Calculated properties

Within HSE06+D3, a sheet of Sn3GeSSe7 (Cm) (1 layer) is found to have a mean NN distance of 2.599 Å, a distance between the outermost atomic planes of 3.281 Å, a unit cell dimension a of 3.738 Å and a unit-cell parameter b of 12.91 Å.
Within DFT-HSE06, a neutral platinum vacancy defect in triclinic intermetallic PtAu3Ag4 (P-1, triclinic) (32-site supercell, all Δμ = 0 relative to the elemental phases) (remark: doubtful: it includes the strain energy of another functional's geometry) is found to have a defect formation energy of 1.2 eV.
Within DFT-HSE06, a neutral silver vacancy defect (site 3 of 4) in triclinic intermetallic Ag7Al (P-1, triclinic) (simulation box of 24 atoms) is found to have a density of electronic states g(E) within roughly 0.4 eV on either side of the Fermi level of 0.244 states/eV per atom.
A gallium substitutional on indium (site 1 of 3) in trigonal intermetallic AuInBi (P3m1, trigonal) (substitution level 1/12) was studied in DFT-r2SCAN, where its substitution energy E_sub equals 0.2 eV.
Within LAK, a (100)-oriented orthorhombic MgCd2SSe2 surface (Imm2, orthorhombic) (film 12.6 angstroms in thickness) is found to have an ionization potential (IP) of 6.3 eV.
P substituting for Te (site 2 of 3) in Mg2Cd2SeTe3 (C2) (1 in 12) was studied in DFT-r2SCAN, where its unit cell dimension a equals 8.997 Å, its unit-cell parameter b equals 12.68 Å, its c equals 8.969 Å, its mean dopant–neighbour distance over the 4 closest atoms equals 2.503 Å and its relative variation of the volume per atom equals -2.043 %.
Within MACE-MPA-0 (machine-learned potential), Ag2AuVS4 (I-42m) is found to have a softest optical mode frequency at q = 0 (negative if unstable) of 10.17 cm^-1.
trigonal intermetallic La10ZnAgPb6 (P-31m, trigonal) was studied in HISS, where its V/N equals 33 Å^3/atom.
Within HSE12s, a (110)-oriented tetragonal Hf2Zr3C2N3 surface (I4/mmm, tetragonal) (film 9.2 angstroms in thickness) is found to have a calculated band gap Eg of 0.0 eV.
Ca substituting for Rb (next to 3 Cu, 4 K, 4 Rb and 3 Sb) in Rb3K2CuSb2 (R-3m) (1 in 12) was studied in r²SCAN+D3(BJ), where its substitution energy E_sub equals 0.6 eV.
Within DFT-HSE06, In3GaAs3Sb (P1) is found to have a calculated HOMO-LUMO gap of 0.000 eV.
triclinic lutetium scandium carbide Lu5Sc3C6 (P1, triclinic) was studied in PET-OMat-S (machine-learned potential), where its ΔHf equals -0.4 eV/atom.